DFT (PBE) predicts that the (11-20) surface of Cd2STe (R3m) (6.7 Å film) has an avg. NN distance r_NN of 2.596 angstrom, a z_max − z_min of the slab's atomic positions of 5.111 angstrom and a minimum atomic pair distance r_min of 2.492 angstrom.
DFT (PBE) gives PdNi₂(112̄0) surface (No. 164) (5.3 Å thick) an avg. NN distance r_NN of 2.437 angstrom, a z_max − z_min of the slab's atomic positions of 4.188 angstrom and a minimum atomic pair distance r_min of 2.369 angstrom.
DFT (PBEsol) gives MgCdTe₂(112̄0) surface (No. 156) (6.9 Å thick) an avg. NN distance r_NN of 2.746 angstrom, a z_max − z_min of the slab's atomic positions of 4.959 angstrom and a minimum atomic pair distance r_min of 2.720 angstrom.
DFT (PBEsol) predicts that the (101) surface of Zr2Ga (I4/mcm) (10.5 Å film) has an avg. NN distance r_NN of 2.769 angstrom, a z_max − z_min of the slab's atomic positions of 8.773 angstrom and a minimum atomic pair distance r_min of 2.667 angstrom.
DFT (PBEsol) predicts that B₂CS(112̄0) surface (No. 160) (7.2 Å thick) has an avg. NN distance r_NN of 1.637 angstrom, a z_max − z_min of the slab's atomic positions of 6.278 angstrom and a minimum atomic pair distance r_min of 1.458 angstrom.
DFT (PBE) gives CoWP(0 0 1) surface (No. 62) (10.1 Å thick) an avg. NN distance r_NN of 2.264 angstrom, a z_max − z_min of the slab's atomic positions of 8.876 angstrom and a minimum atomic pair distance r_min of 2.172 angstrom.
DFT (PBEsol) gives the (010) surface of HfZrO4 (P21/m) (7.1 Å film) an avg. NN distance r_NN of 2.008 angstrom, a z_max − z_min of the slab's atomic positions of 5.666 angstrom and a minimum atomic pair distance r_min of 1.989 angstrom.
rev-vdW-DF2 gives a two-dimensional structure of PbBr₂ (No. 186) (4-layer) an avg. NN distance r_NN of 3.058 angstrom, a vertical distance between the top and bottom atoms of 22.35 angstrom and an average interlayer distance d of 6.319 angstrom.